Q: What does PBEsol on r²SCAN geometries give for one impact of a neutral 15 eV Ar atom on two-dimensional WS2 monolayer (incident along the normal, aimed at a point 0.1 Å from the highest W atom, on a line that passes 1.77 Å from S at the top and 1.80 Å from S at the top, slab at 0 K, at the moment of the greatest force on the projectile) (remark: not checked against measurements; one trajectory, not a mean)?
A: The potential energy relative to the slab at rest and the projectile at infinity is 8.43 eV.

Q: What does harmonic transition-state theory on RPBE//rev-vdW-DF2 give for the reaction MoH2(EtCp)2* → MoH2(EtCp)* + (EtCp)* on Mo(110) (remark: an adsorbate's ring lies on the surface, and has nearly left its metal; it probably has a faster way to split)?
A: The log10 of the rate constant of the forward reaction in s⁻¹ at 200 °C is 8.1, the log10 of the rate constant of the forward reaction in s⁻¹ at 300 °C is 8.9 and the log10 of the rate constant of the forward reaction in s⁻¹ at 400 °C is 9.5.